## YCaB12 in Fm-3m
DFT-r2SCAN results
real part of the relative permittivity at 633 nm: 4.4
imaginary permittivity ε″ at 633 nm: 1.0

## SnHSe2 in Pm
r2SCAN+rVV10 results
EFG tensor eigenvalue V_zz for H: 1.42 ×10²¹ V/m²
EFG asymmetry parameter η at the H site: 0.12
modulus of the hydrogen nuclear quadrupole coupling e²Qq/h: 0.098 MHz
highest pure quadrupole resonance frequency of hydrogen: 0.077 MHz